DFT results

formula; system; functional; remark; result
an O vacancy with added F near the interface of amorphous ZrO2 on amorphous Al2O3; 0.6 Å into the amorphous ZrO2 from interface 1; HSE06 hybrid DFT; one site in one model; "spin-only total magnetic moment of the supercell, charge state +1 0.00 μB; minimum bond length at the F atom (F–Zr bond), charge state +1 2.200 angstrom; intrinsic atomic orbital (IAO) partial charge of F in charge state +1 -0.51 e"
interface-adjacent O vacancy for o-HfO₂(100) on a-SiO₂; 0.7 Å into the orthorhombic HfO2 from interface 1, at a site bonded to 2 Hf; HSE06 hybrid DFT; one site in one model; "spin-only total magnetic moment of the supercell, charge state 0 0.00 μB; minimum Hf–Hf distance across the vacancy (q = 0) 3.30 angstrom"
interstitial In near the interface of amorphous HfO2 on amorphous In3GaZn2O8; 5.3 Å into the amorphous HfO2 from interface 1, bonded to 6 O at charge +3, bonded to 1 Hf + 4 O at charge +1; HSE06 hybrid DFT; "one site in one model; the defect moves or rebonds away from this site"; "spin-only total magnetic moment of the supercell, charge state +2 1 μB; minimum bond length at the In atom (In–O bond), charge state +2 2.094 angstrom; intrinsic atomic orbital (IAO) partial charge of In in charge state +2 0.72 e; Hirshfeld spin population of the most spin-polarized atom, In, charge state +2 0.44 μB"
interstitial O near the SiO₂/Si₀.₇₅Ge₀.₂₅(001) interface, with Si₀.₇₅Ge₀.₂₅ strained to match Si; 1.8 Å into the Si0.75Ge0.25 from interface 1, bonded to 2 Si at charge 0, bonded to 2 Si at charge -2; HSE06 hybrid DFT; "one site in one model; its rebonding leaves an atom further out short of a bond; its depth differs with its charge"; "spin-only total magnetic moment of the supercell, charge state -1 1 μB; minimum bond length at the O atom (O–Si bond), charge state -1 1.619 angstrom; intrinsic atomic orbital (IAO) partial charge of O in charge state -1 -0.94 e; Hirshfeld spin population of the most spin-polarized atom, Si, charge state -1 0.44 μB"
interstitial H atom near the interface of a Si₂N₂O layer on Si(001); 2.7 Å into the Si from interface 1, bonded to 1 N at charge +1, bonded to 1 Si at charge -1; HSE06 hybrid DFT; one site in one model; "spin-only total magnetic moment of the supercell, charge state 0 1 μB; minimum bond length at the H atom (H–Si bond), charge state 0 1.622 angstrom; intrinsic atomic orbital (IAO) partial charge of H in charge state 0 -0.10 e; Hirshfeld spin population of the most spin-polarized atom, Si, charge state 0 0.33 μB"
Si dangling bond (backed by three O) with B in place of the Si near the interface of nitrided SiO2 on Si(001); 5.9 Å into the amorphous SiO2 from interface 1; HSE06 hybrid DFT; one site in one model; "spin-only total magnetic moment of the supercell, charge state 0 0.00 μB; minimum bond length at the B atom (B–O bond), charge state 0 1.370 angstrom; intrinsic atomic orbital (IAO) partial charge of B in charge state 0 0.73 e"
substitutional C on the Si site with added F near the SiO₂/4H-SiC{0001} interface; 3.2 Å into the 4H-SiC from interface 1, the Si face, (0001), of 4H-SiC against SiO2; HSE06 hybrid DFT; one site in one model; "spin-only total magnetic moment of the supercell, charge state +2 1 μB; Hirshfeld spin population of the most spin-polarized atom, C, charge state +2 0.51 μB"
N substituting for O, with H added, near the a-HfO₂/a-InGa₃Zn₂O₈ interface; 0.6 Å into the amorphous InGa3Zn2O8 from interface 1; HSE06 hybrid DFT; "one site in one model; the passivant doesn't stay bonded at the defect"; spin-only total magnetic moment of the supercell, charge state +2 0.00 μB
O at an interstitial site near the interface between (0001)-oriented 4H-SiC and its Al₂O₃ overlayer; 0.4 Å into the amorphous Al2O3 from interface 2, the C face, (000-1), of 4H-SiC against Al2O3, bonded to 1 Al + 1 C at charge +1, bonded to 1 Al + 1 C at charge 0; HSE06 hybrid DFT; one site in one model; "spin-only total magnetic moment of the supercell, charge state +1 1 μB; minimum bond length at the O atom (O–C bond), charge state +1 1.367 angstrom; intrinsic atomic orbital (IAO) partial charge of O in charge state +1 -0.58 e; Hirshfeld spin population of the most spin-polarized atom, C, charge state +1 0.18 μB"
O interstitial defect near the SiO₂–GaN(11̄00) interface; 0.7 Å into the amorphous SiO2 from interface 1, bonded to 2 Ga + 1 Si at charge +2, bonded to 1 Ga + 1 Si at charge -2; HSE06 hybrid DFT; "one site in one model; the defect moves or rebonds away from this site"; "spin-only total magnetic moment of the supercell, charge state +1 1 μB; minimum bond length at the O atom (O–Si bond), charge state +1 1.643 angstrom; intrinsic atomic orbital (IAO) partial charge of O in charge state +1 -0.81 e; Hirshfeld spin population of the most spin-polarized atom, N, charge state +1 0.62 μB"
one O atom on free-standing monolayer 1H-MoS2 with one S vacancy in the upper face; at the transition state for passing through; RPBE-D3(0) on r2SCAN+rVV10 geometries; "bonds of the sheet break open; the guest pulls one of the sheet's atoms from its place"; total magnetic moment 2 μB
H interstitial defect near the Al₂O₃–Al₀.₂₅Ga₀.₇₅N(0001) interface; 4.6 Å into the amorphous Al2O3 from interface 2, the N face, (000-1), of Al0.25Ga0.75N against Al2O3, bonded to 1 O at charge +1, bonded to 1 Al at charge -1; HSE06 hybrid DFT; one site in one model; "spin-only total magnetic moment of the supercell, charge state -1 0.00 μB; minimum bond length at the H atom (H–Al bond), charge state -1 1.756 angstrom; intrinsic atomic orbital (IAO) partial charge of H in charge state -1 -0.29 e"
nitrogen dangling bond with two Si neighbours and one Ga neighbour plus an added F atom, near the interface of Si₃N₄ grown on the polar faces of Al₀.₂₅Ga₀.₇₅N; 1.4 Å into the amorphous Si3N4 from interface 1, the metal face, (0001), of Al0.25Ga0.75N against Si3N4; HSE06 hybrid DFT; "one site in one model; the passivant doesn't stay bonded at the defect; the defect moves or rebonds away from this site"; "spin-only total magnetic moment of the supercell, charge state -2 0.00 μB; minimum bond length at the F atom (F–Si bond), charge state -2 1.699 angstrom; intrinsic atomic orbital (IAO) partial charge of F in charge state -2 -0.61 e"
O vacancy near the a-HfO₂/monolayer-WSe₂ interface; 2.0 Å into the amorphous HfO2 from interface 1, at a site bonded to 3 Hf; HSE06+D3(BJ); one site in one model; "spin-only total magnetic moment of the supercell, charge state +1 1 μB; minimum Hf–Hf distance across the vacancy (q = +1) 3.25 angstrom; Hirshfeld spin population of the most spin-polarized atom, Hf, charge state +1 0.35 μB"
one N atom on substrate-free graphene with a hexagonal six-vacancy cluster and O_C substitutions at its 6 rim sites; where it lands; HSE06-D3(BJ) on r2SCAN+rVV10 geometries; bonds of the sheet break open; total magnetic moment 1 μB
H_i at the SiO₂/Al₀.₂₅Ga₀.₇₅N interface for both polarities of Al₀.₂₅Ga₀.₇₅N; 1.0 Å into the amorphous SiO2 from interface 1, the metal face, (0001), of Al0.25Ga0.75N against SiO2, bonded to 1 O at charge +1, bonded to 1 Ga at charge -1; HSE06 hybrid DFT; one site in one model; "spin-only total magnetic moment of the supercell, charge state +1 0.00 μB; minimum bond length at the H atom (H–O bond), charge state +1 0.978 angstrom; intrinsic atomic orbital (IAO) partial charge of H in charge state +1 0.41 e"